Computed values

Calculations on the (100) face of tetragonal Rb2CaCl2I2 (space group I4/mmm, #139) (d_slab = 5.3 Å) with HSEsol yield a calculated energy gap of 4.99 eV.

Calculations on the (110) surface of LiTlHgTe2 (space group C2/m) (8.6 Å film) with HSE06 yield a calculated minimum direct band gap of 1.962 eV.

With r2SCAN, we obtain for Rb_Sr in rhombohedral SrIn2SnO6 (space group R3, #146) (1-in-4 replacement) a substitutional energy of 5.63 eV.

With r²SCAN+D3(BJ)-ATM, we obtain for the (001) face of orthorhombic Ti6CO2 (space group Pnnm, #58) (d_slab = 17.8 Å) (remark: doubtful: it includes the strain energy of another functional's geometry) a surface formation energy of 2.31 J/m².

Calculations on Ag_Ca in monoclinic calcium wolframate (space group P2/c, #13) (1-in-4 replacement) with LDA (remark: doubtful: the moment doesn't fit the electron count, so bands are partly filled on this k-mesh) yield a net spin magnetization integrated over the cell of 0.667 μ_B and a largest local magnetic moment (spin contribution) of 0.269 μ_B.

Calculations on monoclinic Sc6ZnSe5 (space group C2/m, #12) with HISS yield a density of states within about 0.4 eV of the Fermi energy of 0.290 states/eV per atom.

With vdW-DF-C09, we obtain for the (10-10) surface of Y2RhGa3 (space group P63/mmc) (14.2 Å film) a density of states within about 0.2 eV of the Fermi energy of 0.505 states/eV per atom.

Calculations on the (110) face of monoclinic potassium tetrafluoropalladate(II) (space group C2/m, #12) (d_slab = 5.0 Å) with MS1 yield a calculated energy gap of 2.55 eV.

Calculations on the (010) face of monoclinic Na4GaI5 (space group C2/m, #12) (d_slab = 9.1 Å) with PBEsol yield a CBM depth below vacuum of 2.17 eV.

With HSE06, we obtain for NpCuPO (space group P4/nmm) a largest local magnetic moment (spin contribution) of 2.667 μ_B.

Calculations on a neutral H interstitial in MnGeCl4 (space group C2/m) (36-atom cell, from the pure elements) with HSE06 (remark: doubtful: it includes the strain energy of another functional's geometry) yield an energy of formation of 2.61 eV.

Calculations on orthorhombic ordered MgGa2Sn0.5Ge0.5N4 (space group Amm2, #38) with DD-RSH-CAM yield a median ħω of optical transitions of 8.752 eV.

Calculations on neutral V_O (site 3 of 4) in trigonal ordered Mg0.125Cd0.125Zn0.75O (space group P3m1, #156) (32-atom supercell, elemental reference states) with SCAN+rVV10 (remark: doubtful: it includes the strain energy of another functional's geometry) yield an energy of formation of 4.97 eV.

Calculations on Li2FeSiO4 (space group Pmn21) with optB88-vdW yield a largest local magnetic moment (spin contribution) of 3.484 μ_B.

Calculations on Br_P in zinc-blende gallium monophosphide (1-in-16 replacement) with WC (remark: doubtful: it includes the strain energy of another functional's geometry) yield a substitutional energy of 2.12 eV.

With HSE06, we obtain for the (010) face of monoclinic Mn2TiSe4 (space group Cm, #8) (d_slab = 8.7 Å) (remark: doubtful: it includes the strain energy of another functional's geometry) a surface formation energy of 0.34 J/m².